Q: What does r2SCAN+rVV10 give for C14H10BrNS (P-1)?
A: The ∂E_g/∂p is -78.8 meV/GPa, the calculated volume deformation potential of the band gap a_V is 0.96 eV, the calculated hydrostatic deformation potential of the lowest direct gap (dE/d ln V) is 1.00 eV and the bulk modulus under hydrostatic loading is 12.1 GPa.

Task: estimate the r2SCAN+rVV10 result for C13H12N2O (P-1).
Answer: ∂E_g/∂p -79.2 meV/GPa, calculated volume deformation potential of the band gap a_V 1.04 eV, calculated hydrostatic deformation potential of the lowest direct gap (dE/d ln V) 1.53 eV and bulk modulus under hydrostatic loading 13.2 GPa

Task: estimate the r2SCAN+rVV10 result for C13H16O (Cc).
Answer: ∂E_g/∂p -114 meV/GPa, calculated volume deformation potential of the band gap a_V 1.43 eV, calculated hydrostatic deformation potential of the lowest direct gap (dE/d ln V) 1.19 eV and bulk modulus under hydrostatic loading 12.6 GPa

Task: estimate the r²SCAN result for wolframite-type indium niobate.
Answer: ∂E_g/∂p 25.1 meV/GPa, calculated volume deformation potential of the band gap a_V -4.56 eV and bulk modulus under hydrostatic loading 181 GPa
As measured, it has a bulk modulus of 179 GPa (wolframite).

Q: What does r²SCAN give for Y2ScAlS6 (R3)?
A: The ∂E_g/∂p is 0.6 meV/GPa, the calculated volume deformation potential of the band gap a_V is -0.05 eV, the calculated hydrostatic deformation potential of the lowest direct gap (dE/d ln V) is -1.04 eV and the bulk modulus under hydrostatic loading is 77.1 GPa.

Q: What does r2SCAN+rVV10 give for Sr2CuO2I2 (I4/mmm)?
A: The ∂E_g/∂p is 7.3 meV/GPa, the calculated volume deformation potential of the band gap a_V is -0.20 eV, the calculated hydrostatic deformation potential of the lowest direct gap (dE/d ln V) is -2.03 eV, the d(log moment)/d(log volume) is 0.04 and the bulk modulus under hydrostatic loading is 27.7 GPa.

Q: What does r2SCAN+U+rVV10 give for zirconium vanadium iodide (ZrVI6) (P-31m)?
A: The ∂E_g/∂p is -60.8 meV/GPa, the calculated volume deformation potential of the band gap a_V is 0.75 eV, the calculated hydrostatic deformation potential of the lowest direct gap (dE/d ln V) is 0.71 eV, the d(log moment)/d(log volume) is 0.03 and the bulk modulus under hydrostatic loading is 12.4 GPa.

Q: What does r2SCAN+rVV10 give for La2GeI2 (R-3m)?
A: The ∂E_g/∂p is -51.8 meV/GPa, the calculated volume deformation potential of the band gap a_V is 1.19 eV, the calculated hydrostatic deformation potential of the lowest direct gap (dE/d ln V) is 1.30 eV and the bulk modulus under hydrostatic loading is 23.0 GPa.

Task: estimate the r2SCAN+U result for potassium cobalt oxide (K2CoO2) (P2_1/c).
Answer: ∂E_g/∂p 93.8 meV/GPa, calculated volume deformation potential of the band gap a_V -3.22 eV, calculated hydrostatic deformation potential of the lowest direct gap (dE/d ln V) -3.22 eV, d(log moment)/d(log volume) 0.08 and bulk modulus under hydrostatic loading 34.3 GPa

Task: estimate the r2SCAN+rVV10 result for Th(SO4)(TeO3) (P21/c).
Answer: ∂E_g/∂p 11.0 meV/GPa, calculated volume deformation potential of the band gap a_V -0.59 eV, calculated hydrostatic deformation potential of the lowest direct gap (dE/d ln V) -0.52 eV and bulk modulus under hydrostatic loading 53.5 GPa

Task: estimate the r²SCAN result for yttrium bismuth fluoride (Y2BiF11) (Ibam).
Answer: ∂E_g/∂p 33.5 meV/GPa, calculated volume deformation potential of the band gap a_V -2.70 eV, calculated hydrostatic deformation potential of the lowest direct gap (dE/d ln V) -2.67 eV and bulk modulus under hydrostatic loading 80.5 GPa

Q: What does r2SCAN+U give for Tl2Co(H2P2O7)2·2H2O (P-1)?
A: The ∂E_g/∂p is -13.1 meV/GPa, the calculated volume deformation potential of the band gap a_V is 0.30 eV, the calculated hydrostatic deformation potential of the lowest direct gap (dE/d ln V) is 0.30 eV, the d(log moment)/d(log volume) is -0.01 and the bulk modulus under hydrostatic loading is 22.7 GPa.

Task: estimate the r²SCAN result for Ca3Si4 (P63/m).
Answer: ∂E_g/∂p -3.4 meV/GPa, calculated volume deformation potential of the band gap a_V 0.21 eV, calculated hydrostatic deformation potential of the lowest direct gap (dE/d ln V) 0.10 eV and bulk modulus under hydrostatic loading 60.9 GPa

Q: What does r²SCAN give for BaCaSc2F10 (I4/mmm)?
A: The ∂E_g/∂p is 27.2 meV/GPa, the calculated volume deformation potential of the band gap a_V is -2.91 eV, the calculated hydrostatic deformation potential of the lowest direct gap (dE/d ln V) is -3.25 eV and the bulk modulus under hydrostatic loading is 107 GPa.

Task: estimate the r²SCAN result for LiCa3SbO6 (R-3c).
Answer: ∂E_g/∂p 65.6 meV/GPa, calculated volume deformation potential of the band gap a_V -6.52 eV, calculated hydrostatic deformation potential of the lowest direct gap (dE/d ln V) -6.87 eV and bulk modulus under hydrostatic loading 99.5 GPa

Q: What does r²SCAN give for silver magnesium palladium fluoride (Ag2MgPdF6) (C2/m)?
A: The ∂E_g/∂p is -34.4 meV/GPa, the calculated volume deformation potential of the band gap a_V is 2.24 eV, the calculated hydrostatic deformation potential of the lowest direct gap (dE/d ln V) is 2.24 eV and the bulk modulus under hydrostatic loading is 65.2 GPa.

Task: estimate the r2SCAN+rVV10 result for cesium erbium niobium bromide (CsErNb6Br18) (P-31c) (remark: 4f levels left out).
Answer: ∂E_g/∂p -35.7 meV/GPa, calculated volume deformation potential of the band gap a_V 0.92 eV, calculated hydrostatic deformation potential of the lowest direct gap (dE/d ln V) 0.96 eV and bulk modulus under hydrostatic loading 25.8 GPa

Task: estimate the r²SCAN result for calcium gallium fluoride (Ca2GaF7) (Pnma).
Answer: ∂E_g/∂p 66.0 meV/GPa, calculated volume deformation potential of the band gap a_V -4.90 eV, calculated hydrostatic deformation potential of the lowest direct gap (dE/d ln V) -4.90 eV and bulk modulus under hydrostatic loading 74.2 GPa

Q: What does r²SCAN give for KLi2BO3 (Pnma)?
A: The ∂E_g/∂p is 105 meV/GPa, the calculated volume deformation potential of the band gap a_V is -5.32 eV, the calculated hydrostatic deformation potential of the lowest direct gap (dE/d ln V) is -5.31 eV and the bulk modulus under hydrostatic loading is 50.7 GPa.

Q: What does r2SCAN+rVV10 give for rubidium mercury tin telluride (Rb2HgSnTe4) (I-42m)?
A: The ∂E_g/∂p is -80.3 meV/GPa, the calculated volume deformation potential of the band gap a_V is 1.61 eV, the calculated hydrostatic deformation potential of the lowest direct gap (dE/d ln V) is 1.64 eV and the bulk modulus under hydrostatic loading is 20.0 GPa.

Q: What does r²SCAN give for magnesium tetraborate (Cmcm)?
A: The ∂E_g/∂p is 37.9 meV/GPa, the calculated volume deformation potential of the band gap a_V is -8.37 eV, the calculated hydrostatic deformation potential of the lowest direct gap (dE/d ln V) is -8.45 eV and the bulk modulus under hydrostatic loading is 220 GPa.

Task: estimate the r2SCAN+U result for rubidium vanadium fluoride (Rb3VF6) (C2/m).
Answer: ∂E_g/∂p -7.6 meV/GPa, calculated volume deformation potential of the band gap a_V 0.28 eV, calculated hydrostatic deformation potential of the lowest direct gap (dE/d ln V) 0.28 eV, d(log moment)/d(log volume) 0.02 and bulk modulus under hydrostatic loading 36.3 GPa

Task: estimate the r2SCAN+rVV10 result for Mg3GeTe4 (I-42m).
Answer: ∂E_g/∂p -82.5 meV/GPa, calculated volume deformation potential of the band gap a_V 3.04 eV, calculated hydrostatic deformation potential of the lowest direct gap (dE/d ln V) 1.93 eV and bulk modulus under hydrostatic loading 36.9 GPa

Q: What does r²SCAN give for potassium thallium ruthenium fluoride (KTlRuF6) (I-4m2)?
A: The ∂E_g/∂p is -5.7 meV/GPa, the calculated volume deformation potential of the band gap a_V is 0.13 eV, the calculated hydrostatic deformation potential of the lowest direct gap (dE/d ln V) is 0.09 eV, the d(log moment)/d(log volume) is 0.02 and the bulk modulus under hydrostatic loading is 22.2 GPa.

Task: estimate the r²SCAN result for In11Sb3O24 (P1).
Answer: ∂E_g/∂p 35.9 meV/GPa, calculated volume deformation potential of the band gap a_V -6.26 eV, calculated hydrostatic deformation potential of the lowest direct gap (dE/d ln V) -5.75 eV and bulk modulus under hydrostatic loading 174 GPa

Q: What does r²SCAN give for BaAlF5 (P21/c)?
A: The ∂E_g/∂p is 144 meV/GPa, the calculated volume deformation potential of the band gap a_V is -7.44 eV, the calculated hydrostatic deformation potential of the lowest direct gap (dE/d ln V) is -7.44 eV and the bulk modulus under hydrostatic loading is 51.8 GPa.

Q: What does r²SCAN give for calcium copper iridium oxide (Ca2CuIrO6) (C2/m)?
A: The ∂E_g/∂p is 26.0 meV/GPa, the calculated volume deformation potential of the band gap a_V is -2.17 eV, the calculated hydrostatic deformation potential of the lowest direct gap (dE/d ln V) is -2.29 eV, the d(log moment)/d(log volume) is 0.01 and the bulk modulus under hydrostatic loading is 83.3 GPa.

Q: What does r²SCAN give for Mg6Ge2Si (Immm)?
A: The ∂E_g/∂p is -15.8 meV/GPa, the calculated volume deformation potential of the band gap a_V is 0.90 eV, the calculated hydrostatic deformation potential of the lowest direct gap (dE/d ln V) is 0.84 eV and the bulk modulus under hydrostatic loading is 56.6 GPa.

Task: estimate the r²SCAN result for Ca2BiSbO6 (R-3).
Answer: ∂E_g/∂p 33.6 meV/GPa, calculated volume deformation potential of the band gap a_V -4.31 eV and bulk modulus under hydrostatic loading 128 GPa

Q: What does r²SCAN give for sodium copper oxide (NaCu2O2) (Pnma)?
A: The ∂E_g/∂p is 18.4 meV/GPa, the calculated volume deformation potential of the band gap a_V is -1.24 eV, the calculated hydrostatic deformation potential of the lowest direct gap (dE/d ln V) is -1.24 eV, the d(log moment)/d(log volume) is 0.00 and the bulk modulus under hydrostatic loading is 67.5 GPa.

Q: What does r²SCAN give for Cu2CdSiTeSe3 (Cm)?
A: The ∂E_g/∂p is 57.7 meV/GPa, the calculated volume deformation potential of the band gap a_V is -3.63 eV, the calculated hydrostatic deformation potential of the lowest direct gap (dE/d ln V) is -3.63 eV and the bulk modulus under hydrostatic loading is 62.9 GPa.

Task: estimate the r²SCAN result for SnGeF6 (C2/c).
Answer: ∂E_g/∂p 2.7 meV/GPa, calculated volume deformation potential of the band gap a_V -0.06 eV, calculated hydrostatic deformation potential of the lowest direct gap (dE/d ln V) -0.15 eV and bulk modulus under hydrostatic loading 21.7 GPa